DFT-HSE06 predicts that CdHg₃Se₃S (No. 160) has a calculated bandgap energy of 0.4 eV.
DFT-HSE06 predicts that a neutral strontium vacancy in BaSrFe₂O₆ (No. 123) (40-atom supercell) has a net spin magnetic moment per cell of 30 Bohr magnetons and a highest spin moment of any atom of 3.631 Bohr magnetons.
BEEF-vdW predicts that a neutral zinc vacancy (site 1 of 4) in Mg₃ScZn₈ (No. 156) (36-atom cell, chemical potentials of the pure elements) (remark: doubtful: it includes the strain energy of another functional's geometry) has a ΔEf of 0.5 eV.
DFT-PBEsol gives PdTeO3 (P21/m) a direction-averaged hole mass mh (harmonic mean) of 1.484 m_e.
HISS predicts that a (110) slab of TaNbW₂ (No. 225) (9.1 Å slab) has an electronic density of states near the Fermi level (within about 0.2 eV) of 0.683 states/eV per atom.
DFT-r2SCAN predicts that Ca₃YHf₂As₆ (No. 12) has a length of lattice vector a of 6.941 Å, a unit cell dimension b of 12.04 Å, a unit cell dimension c of 7.198 Å, a calculated density of 5.926 g/cm^3, a nearest-neighbor distance averaged over all atoms of 2.795 Å and a β angle of the conventional unit cell of 108.9 deg.
DFT (LDA) gives a neutral B-on-P antisite in B4P2AsSb (P-4m2) (32-atom cell, from the pure elements) (remark: doubtful: it includes the strain energy of another functional's geometry) a ΔEf of 3.1 eV.
HISS gives Co₃PdNi₆ (No. 11) an electronic density of states near the Fermi level (within about 0.4 eV) of 0.284 states/eV per atom, a DOS spin polarization near EF of -33.31 % and a highest spin moment of any atom of 2.297 Bohr magnetons.
DFT-r2SCAN predicts that a (110) slab of Hf₆N₅ (No. 12) (4.6 Å slab) has a nearest-neighbor distance averaged over all atoms of 2.125 Å, a separation of the film's two opposite outermost atomic planes of 3.513 Å and a minimum interatomic distance of 2.084 Å.
DFT-HSE06 predicts that a (112̄0) slab of YHfPt₄Ga₂ (No. 187) (6.4 Å slab) has an electronic density of states near the Fermi level (within about 0.2 eV) of 0.441 states/eV per atom.
vdW-DF2 predicts that the (11-20) surface of PdNi3 (R-3m) (5.1 Å film) has a WF of 5.1 eV.
DFT-r2SCAN predicts that AgAl₄InSe₈ (No. 111) has a compression modulus of 38 GPa.
DFT-HSE06 gives a lead substitutional on thallium (site 1 of 2) in CsRbTl₂I₄ (No. 10) (1 out of 8) a length of lattice vector a of 9.279 Å, a unit cell dimension b of 5.181 Å, a unit cell dimension c of 8.922 Å, a ⟨dNN⟩ (dopant site, 6-fold coordination) of 3.593 Å and a volume change per atom of 0.087 %.
DFT-HSE06 predicts that a phosphorus substitutional on nitrogen (next to 2 Fe) in Ac₂FeN₃ (No. 71) (1 out of 18) (remark: doubtful: the moment doesn't fit the electron count, so bands are partly filled on this k-mesh) has a calculated largest eigenvalue gap in the neighborhood of the Fermi level of 0.272 eV, a calculated E_gap (HOMO-LUMO) of 0.000 eV, a net spin magnetic moment per cell of 1 Bohr magnetons and a highest spin moment of any atom of 3.391 Bohr magnetons.
MACE-MPA-0 (machine-learned potential) gives Mg₄La₄BiSb₃O₂ (No. 38) a G_VRH of 28.71 GPa, a Hill-averaged Young's modulus of 74.00 GPa, a maximum phonon frequency at Γ (simulation cell) of 274.5 cm⁻¹, a mixing enthalpy with respect to I4/mmm Mg₂La₂Sb₂O and I4/mmm Mg₂La₂Bi₂O of 4.034 meV atom⁻¹, a ν_VRH of 0.289 and an aggregate compressional wave velocity VP of 3.952 km s⁻¹.
LAK predicts that ZrCrB (No. 129) has an electronic density of states near the Fermi level (within about 0.4 eV) of 0.589 states/eV per atom.
HSE12 gives a (001) slab of MgLa₃Al (No. 63) (8.2 Å slab) a calculated bandgap energy of 0.0 eV.
HSEsol+SOC predicts that a niobium substitutional on tungsten in TaWGeSi₃ (No. 99) (1 out of 4) has an electronic density of states near the Fermi level (within about 0.4 eV) of 0.205 states/eV per atom.
DFT-r2SCAN predicts that Al₂PN (No. 8) has a calculated bandgap energy of 2.7 eV.
LDA (VWN) predicts that an oxygen substitutional on nitrogen in Co₃CdN (No. 221) (doped with 25% oxygen) has an electronic density of states near the Fermi level (within about 0.4 eV) of 1.133 states/eV per atom, a DOS spin polarization near EF of -43.27 %, a net spin magnetic moment per cell of 11.82 Bohr magnetons and a highest spin moment of any atom of 1.040 Bohr magnetons.
PET-MAD-S 1.6+D3(BJ) (machine-learned potential) predicts that Mg4TeS3 (Amm2) has a maximum phonon frequency at Γ (simulation cell) of 371.1 cm⁻¹.
HISS predicts that a tungsten substitutional on vanadium in Bi₄V₂O₁₁ (No. 2) (1 out of 4) has a calculated E_gap (HOMO-LUMO) of 3.099 eV and a net spin magnetic moment per cell of 1 Bohr magnetons.
DFT-PBEsol gives a (110) slab of Zr₃Mn₂Au (No. 123) (8.9 Å slab) a WF of 4.1 eV.
MS-B86bl predicts that a silver substitutional on cadmium in MgCdGe₂P₄ (No. 82) (1 out of 5) (remark: doubtful: it includes the strain energy of another functional's geometry) has a substitutional energy of 1.1 eV.